Computed values

At the rev-vdW-DF2 level, a bilayer of H-WSeTe (Te-W-Se from the bottom) on H-WSeTe (Se-W-Te from the bottom) in AbA BaB stacking (anion positions in capital letters, lowest atomic plane first) (remark: not checked against measurements) shows a valence band maximum relative to the vacuum above of -5.426 eV and a conduction band minimum relative to the vacuum above of -4.295 eV.
According to hybrid DFT (HSE06), a vacancy on the Si sublattice adjacent to vanadium substituting for Si in 4H-SiC (4H polytype, charge -1, spin 1, on the hexagonal site of Si and the quasi-cubic site of Si, about Cs symmetry, nucleus: C with 3 Si at 1.84 Å, with the most spin) has a principal ¹³C hyperfine value (smallest in size) of 40.2 MHz, a principal ¹³C hyperfine value (middle in size) of 40.6 MHz, a principal ¹³C hyperfine value (largest in size) of 119 MHz and a core-polarization part of the isotropic ¹³C hyperfine coupling of -30.0 MHz.
According to LAK on r2SCAN geometries, an O atom (bonded to 2 Ga and 1 Zn; 3.28 Å from the defect) at an O vacancy (charge +2; the missing O was bonded to 1 Ga and 3 Zn; nearest metals Zn at 2.3 Å, Zn at 2.4 Å, Zn at 2.7 Å, Ga at 3.0 Å and Ga at 3.5 Å) in amorphous gallium zinc oxide with an atomic Ga:Zn ratio of 1:2 (remark: such values missed their lab check; a learned potential made the glass) has a quadrupole coupling C_Q of ¹⁷O of 4.27 MHz.
According to hybrid DFT (HSE06), vanadium substituting for Ge in alpha-quartz GeO2 (remark: this method missed its lab check on levels) has a zero phonon line (hole capture at charge 0) of 3.30 eV, a relaxation energy (hole capture at charge 0) of 1.16 eV, a mean phonon energy (hole capture at charge 0) of 98 meV, a lower bound on the Huang Rhys factor (hole capture at charge 0) of 11.9, a classical barrier to nonradiative capture (hole capture at charge 0) of 0.99 eV and an emission peak if radiative (hole capture at charge 0) of 2.14 eV.
At the rev-vdW-DF2 level, the reaction MoOCl4* + Si* → MoOCl3* + SiCl* on Si-terminated Mo3Si(110) precovered with 8.9 Si per nm² (1.35 nm² cell) (remark: this method missed its lab check on clean surfaces' barriers; an adsorbed state may be short-lived; it may split as it lands; only an estimate, as no saddle converged) shows an activation barrier from the separately adsorbed reactants of 0.06 eV.
At the r2SCAN+rVV10 level, the etch step *OH + *OH → *O + H2O(g) (H2O forming from OH and a neighbouring OH; once the site has reacted with 2 HF) on clean (10-10) face of ZnO in the wurtzite structure (1.34 nm² surface cell) shows a O-H distance at the transition state (a bond that the reaction forms) of 1.20 Å, a O-H distance at the transition state (a bond that the reaction breaks) of 1.29 Å, a O-Zn distance at the transition state (a bond that the reaction breaks, shortest of 3) of 2.04 Å, a O-Zn distance at the transition state (a bond that the reaction breaks, longest of 3) of 3.03 Å and a lower bound on the transition state's imaginary frequency of 1102 cm-1.
At the rev-vdW-DF2 on r2SCAN+rVV10 geometries level, one Zr atom on a free-standing octahedral (1T) HfS2 monolayer missing one S atom from its upper face (remark: not checked against measurements; may not be converged; from below, a trap on the path costs more to leave) shows a barrier to pass through the sheet from where it lands (from above) of 1.94 eV and a barrier to pass through the sheet from where it lands (from below) of 2.32 eV.
At the DFT (r2SCAN) level, an O atom (bonded to 1 In and 3 Zn; 3.73 Å from the defect) at an O vacancy (charge +2; the missing O was bonded to 2 In and 2 Zn; nearest metals In at 2.2 Å, Zn at 2.2 Å, In at 2.4 Å, Zn at 2.5 Å and Zn at 3.2 Å) in amorphous indium zinc oxide with an atomic In:Zn ratio of 1:5 (remark: not checked against measurements; a learned potential made the glass; the structure isn't a minimum in HSE06; without the cell's charged background, about 0.2 eV higher per unit of positive charge; with the core hole its sign may differ) shows an initial-state O 1s binding-energy shift (relative to its element's mean in the defect-free film) of -0.29 eV and an initial-state O 1s binding-energy shift (relative to the same atom without the defect) of -0.24 eV.
According to r2SCAN+rVV10, a single C atom adsorbed on V(110) (remark: this method missed its lab check on barriers; it may sink or react before it hops; the slab's magnetism may be an artefact) has a hopping diffusion barrier in the easiest direction of 1.184 eV.
According to PBEsol on r2SCAN+rVV10 geometries, (001)-oriented polar orthorhombic Hf0.5Zr0.5O2 (space group Pca2_1) between short-circuited (110)-oriented tungsten electrodes (8 cation planes thick, ordered alloy, bcc W strained to fit the film, abrupt single-domain model, polarization counted from cubic fluorite, with Sc in place of all the outermost cations and 1/2 O removed for each outermost cation at its top interface, at the bottom electrode) (remark: the same calculation in r2SCAN+rVV10 missed its lab check; includes any change in the interface's bonding) has a change in the electron barrier on polarization switching (pointing away from the electrode minus toward it) of -0.58 eV.
At the DFT (r2SCAN) level, a Zn atom (bonded to 5 O; to 4 O without the defect; 3.56 Å from the defect) at interstitial H (charge -1; as H on metal; nearest metals Zn at 1.6 Å, Zn at 1.7 Å, Ga at 3.3 Å, Zn at 3.4 Å and Zn at 3.5 Å) in amorphous gallium zinc oxide with an atomic Ga:Zn ratio of 1:5 (remark: such values missed their lab check; a learned potential made the glass; usually not the lowest form at this charge; includes a lasting rearrangement of the glass) shows a quadrupole coupling C_Q of ⁶⁷Zn of 15.6 MHz and a field-gradient asymmetry η of 0.82.
According to ωB97M-V/SMD//B3LYP-D4, the aqueous cleavage of the Si-N bond of Si(NH2)2-NH in the ring Si(NH2)2NH(SiH2NH)3 (a cluster model of silicon nitride) by acid hydrolysis with H3O⁺ (3 further explicit waters, etchant at 1 mol/L, a second alternative to the lowest path found, associative path) (remark: this method missed its lab check; ωB97M-V's Si-N barriers are far below those from measured etch rates) has a Gibbs energy barrier at 25 °C (largest rise from the reactants or any minimum reached first) of 72.2 kJ/mol.
At the rev-vdW-DF2 level, the Mo((CH3)3CN)2(N(CH3)2)2* → Mo((CH3)3CN)(N(CH3)2)2* + (CH3)3CN* step on Mo(321) with a preadsorbed CH3 layer of 5.4 nm⁻² (surface cell area 1.67 nm²) (remark: this method missed its lab check on clean surfaces' barriers; the barrier may be far too high, as the path may not begin at the reactant's lowest pose; the layer rearranges into a higher form than its reference, and a lower one may exist; the search may have missed a lower arrangement of the layer; no saddle was found on the path; the clean surface's value is doubtful) shows an energy of the proposed path's top less that on the clean surface, both relative to the gas of 3.35 eV.
At the PBE0-D3(BJ) level, the gas-phase reaction HfF4 + NH3 → HfF3(NH2) + HF (remark: not checked against measurements) shows a reaction entropy at 298 K and 1 bar of 21 J/(mol K).
According to optB86b-vdW on r2SCAN geometries, K migration by the vacancy mechanism in Ti2AlN (P63/mmc) (on Al's site, paired with a vacancy of Al) (remark: the same calculation in r2SCAN missed its lab check) has an activation energy of diffusion at a fixed vacancy concentration of 0.35 eV.
At the RPBE level, diffusion of the Si vacancy along the coincidence interface of tetragonal WSi2(110) with Ti-terminated TiN(111) (near-coincidence 4:9 cell, rotated through 0.2°, TiN layer under 1.2% and 0.4% in-plane strain) (remark: the same calculation in r2SCAN missed its lab check; an idealized interface) shows a segregation energy from the same defect in bulk WSi2 (negative if bound) of -0.54 eV.